DFT results

Formula, Space group, System, Functional, Result
Bi6MoO12, R-3, selenium at an interstitial site, "the study of a defect (r2SCAN, against HSE06's band edges)", "defect formation energy at mid-gap under the most favorable growth conditions 1.51 eV; formation energy of the interstitial with the Fermi level at midgap, referenced to the pure element 1.23 eV"
Cu2ZnGeTeS3, Cm, substitutional nickel on the copper site, "the study of a defect (r2SCAN, against HSE06's band edges)", defect formation energy at mid-gap under the most favorable growth conditions 0.59 eV
TiSi2O6, C2/c, substitutional aluminum on the titanium site, "the study of a defect (r2SCAN, against HSE06's band edges)", defect formation energy at mid-gap under the most favorable growth conditions 0.72 eV; defect formation energy at mid-gap on the lowest-energy site under the most favorable growth conditions 0.72 eV
HgZn2Se3, Cc, substitutional antimony on the selenium site, "the study of a defect (r2SCAN+rVV10, against HSE06's band edges)", defect formation energy at mid-gap under the most favorable growth conditions 1.65 eV; defect formation energy at mid-gap on the lowest-energy site under the most favorable growth conditions 1.65 eV
cubic SrTiO3, -, hydrogen at an interstitial site, "the study of a defect (r2SCAN, against HSE06's band edges)", defect formation energy at mid-gap under the most favorable growth conditions 0.37 eV
In4GeS4, Pa-3, substitutional phosphorus on the sulfur site, "the study of a defect (r2SCAN, against HSE06's band edges)", defect formation energy at mid-gap under the most favorable growth conditions 1.21 eV
Bi3SbTe6, R-3m, sulfur at an interstitial site, "the study of a defect (r2SCAN+rVV10, against HSE06's band edges)", "defect formation energy at mid-gap under the most favorable growth conditions 1.56 eV; formation energy of the interstitial with the Fermi level at midgap, referenced to the pure element 1.22 eV"
ZrMoO5, C2/c, interstitial H, "the study of a defect (r2SCAN, against HSE06's band edges, with one trapped carrier's self-interaction removed)", defect formation energy at mid-gap under the most favorable growth conditions -1.05 eV
ordered GeSe0.75S0.25, Pmn21, substitutional copper on the germanium site, "the study of a defect (r2SCAN, against HSE06's band edges)", defect formation energy at mid-gap under the most favorable growth conditions -0.02 eV
Mg6NiO8, Fm-3m, substitutional nitrogen on the oxygen site, "the study of a defect (r2SCAN, against HSE06's band edges)", defect formation energy at mid-gap under the most favorable growth conditions 5.17 eV; defect formation energy at mid-gap on the lowest-energy site under the most favorable growth conditions 5.17 eV
Ca4GeN4, P21/c, magnesium at an interstitial site, "the study of a defect (r2SCAN, against HSE06's band edges)", "defect formation energy at mid-gap under the most favorable growth conditions 2.00 eV; formation energy of the interstitial with the Fermi level at midgap, referenced to the pure element 1.20 eV"
W(N3)6, P-3, nickel at an interstitial site, "the study of a defect (r2SCAN+rVV10, against HSE06's band edges)", "defect formation energy at mid-gap under the most favorable growth conditions -0.34 eV; formation energy of the interstitial with the Fermi level at midgap, referenced to the pure element -0.34 eV"
orthorhombic AgInS2, -, substitutional calcium on the indium site, "the study of a defect (r2SCAN, against HSE06's band edges)", defect formation energy at mid-gap under the most favorable growth conditions 1.20 eV
2H-InSe, P63/mmc, cadmium at an interstitial site, "the study of a defect (r2SCAN+rVV10, against HSE06's band edges)", "defect formation energy at mid-gap under the most favorable growth conditions 0.76 eV; formation energy of the interstitial with the Fermi level at midgap, referenced to the pure element 0.61 eV"
ZnBe3Se4, P-43m, Tl on Zn's site, "the study of a defect (r2SCAN, against HSE06's band edges)", defect formation energy at mid-gap under the most favorable growth conditions 1.66 eV
ordered Ga0.5Al1.5O3, P-1, gallium antisite on the aluminum site, "the study of a defect (r2SCAN, against HSE06's band edges, with one trapped carrier's self-interaction removed)", defect formation energy at mid-gap under the most favorable growth conditions 0.06 eV
LN-type ZnSnO3, -, substitutional manganese on the zinc site, "the study of a defect (r2SCAN, against HSE06's band edges)", defect formation energy at mid-gap under the most favorable growth conditions -1.81 eV
chalcopyrite ZnGeP2, -, substitutional tin on the phosphorus site, "the study of a defect (r2SCAN, against HSE06's band edges)", defect formation energy at mid-gap under the most favorable growth conditions 1.52 eV
CuAu-ordered In0.5Ga0.5Sb, P-4m2, substitutional lead on the antimony site, "the study of a defect (r2SCAN+rVV10, against HSE06's band edges)", defect formation energy at mid-gap under the most favorable growth conditions 0.78 eV
ZnBeSi2N4, I-4, cobalt at an interstitial site, "the study of a defect (r2SCAN, against HSE06's band edges)", "defect formation energy at mid-gap under the most favorable growth conditions 3.90 eV; formation energy of the interstitial with the Fermi level at midgap, referenced to the pure element 3.90 eV"
CuGaOS, P21/c, sodium at an interstitial site, "the study of a defect (r2SCAN, against HSE06's band edges)", "defect formation energy at mid-gap under the most favorable growth conditions 0.96 eV; formation energy of the interstitial with the Fermi level at midgap, referenced to the pure element -1.06 eV"
BeZnSi2P4, I-4, sulfur at an interstitial site, "the study of a defect (r2SCAN, against HSE06's band edges)", "defect formation energy at mid-gap under the most favorable growth conditions 3.32 eV; formation energy of the interstitial with the Fermi level at midgap, referenced to the pure element 2.22 eV"
CdInPS, R3m, substitutional zinc on the indium site, "the study of a defect (r2SCAN+rVV10, against HSE06's band edges)", defect formation energy at mid-gap under the most favorable growth conditions 0.56 eV
Cu2MgSnTe4, I-42m, lithium at an interstitial site, "the study of a defect (r2SCAN+rVV10, against HSE06's band edges)", "defect formation energy at mid-gap under the most favorable growth conditions 0.69 eV; formation energy of the interstitial with the Fermi level at midgap, referenced to the pure element -0.97 eV"
W2NCl9, P21/c, zinc at an interstitial site, "the study of a defect (r2SCAN+rVV10, against HSE06's band edges, with one trapped carrier's self-interaction removed)", "defect formation energy at mid-gap under the most favorable growth conditions -0.34 eV; formation energy of the interstitial with the Fermi level at midgap, referenced to the pure element -2.72 eV"
LaYO2(O2), Cm, N on O's site, "the study of a defect (r2SCAN, against HSE06's band edges)", defect formation energy at mid-gap under the most favorable growth conditions 4.36 eV
triclinic WO3, P-1, interstitial Ag, "the study of a defect (r2SCAN, against HSE06's band edges)", "defect formation energy at mid-gap under the most favorable growth conditions -0.23 eV; formation energy of the interstitial with the Fermi level at midgap, referenced to the pure element -0.23 eV"
SrSiO3, Pm-3m, Ag on Sr's site, "the study of a defect (r2SCAN, against HSE06's band edges, with one trapped carrier's self-interaction removed)", defect formation energy at mid-gap under the most favorable growth conditions 0.83 eV
6H-SiC, P63mc, Au on Si's site, "the study of a defect (r2SCAN, against HSE06's band edges)", defect formation energy at mid-gap under the most favorable growth conditions 6.02 eV; defect formation energy at mid-gap on the lowest-energy site under the most favorable growth conditions 6.02 eV
SnPOF7, Pbca, substitutional silicon on the phosphorus site, "the study of a defect (r2SCAN+rVV10, against HSE06's band edges)", defect formation energy at mid-gap under the most favorable growth conditions 1.87 eV
ordered Hg0.4Cd0.6Se0.2S0.8, I-4m2, substitutional indium on the mercury site, "the study of a defect (r2SCAN+rVV10, against HSE06's band edges)", defect formation energy at mid-gap under the most favorable growth conditions -0.31 eV; defect formation energy at mid-gap on the lowest-energy site under the most favorable growth conditions -0.31 eV
La3Ga5O12, Ia-3d, substitutional cobalt on the gallium site, "the study of a defect (r2SCAN, against HSE06's band edges)", defect formation energy at mid-gap under the most favorable growth conditions 0.65 eV; defect formation energy at mid-gap on the lowest-energy site under the most favorable growth conditions 0.58 eV